DFT (PBEsol) gives Zr2AgAl in I4/mmm a formation energy of -0.27 eV per atom. PBEsol+SOC gives V substituting for Al in AgAlO2 in P63/mmc (1 in 8) a net spin moment of the cell of 1.984 μB, a largest spin moment on one atom of 1.690 μB and a largest orbital moment on one atom, in size of 0.075 μB. r2SCAN meta-GGA gives the Al_Cd defect in caesium tetraiodocadmate in P21/m (substituted fraction x = 1/4) a substitution energy of 1.24 eV. WC predicts that the (111) surface plane of Y2Ni6B in Fm-3m (film thickness 4.5 Å) (remark: doubtful: it includes the strain energy of another functional's geometry) has a surface energy of 1.48 J/m². HSE06 hybrid DFT predicts that the (100) surface of CoAgAl2 in I-4m2 (9.1 Å film) (remark: doubtful) has a density of states within about 0.2 eV of the Fermi level of 0.386 states/eV per atom. r2SCAN meta-GGA predicts that the Ag_Mg defect in MgLaCuGa in F-43m (substituted fraction x = 1/8) has a density of states within about 0.4 eV of the Fermi level of 0.392 states/eV per atom. r2SCAN meta-GGA predicts that the C_N defect (next to 5 Hf and 1 Zr) in Hf3Zr2N4 in C2/m (x_C = 8.33%) has a density of states within about 0.4 eV of the Fermi level of 0.373 states/eV per atom. DFT-LDA predicts that MnB2TiO6 in R-3 has a largest spin moment on one atom of 4.417 μB. HSE06 hybrid DFT gives the neutral V_Ge defect in a sheet of Ge6SnSe8 (cell size N_atoms = 30) an electron affinity of 4.65 eV. optB86b-vdW gives ScAl5N6 in P31m a theoretical smallest direct gap of 3.869 eV. r2SCAN meta-GGA predicts that the As_Hg defect in stannite Cu2HgGeS4 in I-42m (substituted fraction x = 1/4) has a lattice constant a of 5.573 Å, a lattice constant c of 10.27 Å, a mean distance from the doped site to its 4 nearest neighbours of 2.520 Å and a change in volume per atom of 0.159 %. HSE06 hybrid DFT gives a neutral Pd vacancy (9-fold site) in SrPd3Si in P4/nmm (40-atom cell) a density of states within about 0.4 eV of the Fermi level of 0.317 states/eV per atom. HSE06 hybrid DFT predicts that the neutral S_Se defect (next to 2 Hf and 1 Zr) in a sheet of Hf2ZrS2Se4 (cell size N_atoms = 27) has an electron affinity of 4.86 eV. HSE06 hybrid DFT gives the neutral V_B defect (next to 2 B, 1 Co and 7 Fe) in Fe5Co3B4 in Cm (cell size N_atoms = 36) a density of states within about 0.4 eV of the Fermi level of 0.286 states/eV per atom, a spin polarisation near the Fermi level of -29.67 %, a net spin moment of the cell of 54.58 μB and a largest spin moment on one atom of 3.096 μB. DFT (PBEsol) gives Ti2TaSn in P4/mmm a volume of 17.6 Å³ per atom. HISS predicts that the neutral V_Se defect (3-fold site) in a sheet of Mg2Al2S2Se3 (cell size N_atoms = 36) (remark: doubtful) has an electron affinity of 4.36 eV. HSE06 hybrid DFT gives a 2D slab of Mo2VSe6 in Cm (2L) (remark: doubtful) an ionization potential of 5.68 eV. r2SCAN meta-GGA predicts that Au substituting for Ni (site 2 of 2) in CoNi3Al4 in Pmmm (1 in 12) (remark: doubtful: the cells may be in different spin or electronic states, so their differences needn't come from the stated change) has a density of states within about 0.4 eV of the Fermi level of 0.425 states/eV per atom and a net spin moment of the cell of 3.914 μB. SOGGA predicts that the (10-11) surface of LiCo6Ge6 in P6/mmm (7.5 Å film) has a work function of 4.88 eV. MGGAC gives MgSc2Ni in P4/mmm a density of states within about 0.2 eV of the Fermi level of 0.662 states/eV per atom and a mean Fermi velocity of 3.930 10⁵ m/s. vdW-DF gives Ti2Mo2Rh in I4/mmm (remark: doubtful: it includes the strain energy of another functional's geometry) a formation energy of -0.46 eV per atom. r²SCAN+rVV10 predicts that the (100) surface plane of Fe2Ge in I4/mmm (film thickness 7.6 Å) has a work function of 4.13 eV. MACE-MPA-0 (machine-learned potential) predicts that trinickel silicide in I4/mmm has a volume of 10.8 Å³ per atom. HSE06 hybrid DFT gives the (110) surface plane of RhNiZn2 in Fm-3m (film thickness 8.2 Å) a theoretical band gap of 0.00 eV. r2SCAN meta-GGA predicts that the Fe_Mn defect in Hf2CrMn3 in R-3m (substituted fraction x = 1/12) (remark: doubtful) has a density of states within about 0.4 eV of the Fermi level of 0.663 states/eV per atom, a spin polarisation near the Fermi level of 3.56 %, a net spin moment of the cell of 14.12 μB and a largest spin moment on one atom of 2.759 μB. DFT (PBEsol) predicts that Sr substituting for Gd in RbGdTe4 in P4/nbm (1 in 4) has a substitution energy of 0.54 eV. PET-OMat-S (machine-learned potential) gives LaNiGe in P63/mmc a volume of 21.3 Å³ per atom. HSE06 hybrid DFT gives the (11-20) surface plane of MgZn3Se3Te in P3m1 (film thickness 6.2 Å) a theoretical band gap of 3.01 eV. HSE06 hybrid DFT predicts that the (100) surface plane of MgIrP in Pnma (film thickness 12.7 Å) has a work function of 4.42 eV. DFT (PBEsol) predicts that the neutral V_Mn defect in BaLa2Mn2O7 in I4/mmm (cell size N_atoms = 24) has a density of states within about 0.4 eV of the Fermi level of 0.224 states/eV per atom, a spin polarisation near the Fermi level of 90.92 %, a net spin moment of the cell of 8.997 μB and a largest spin moment on one atom of 2.565 μB. PET-OMat-S (machine-learned potential) predicts that Zn substituting for Rh in RuRhCo in P3m1 (1 in 9) has a substitution energy of -0.11 eV. DFT (PBEsol) gives CrAl2 in I41/amd a formation energy of -0.02 eV per atom.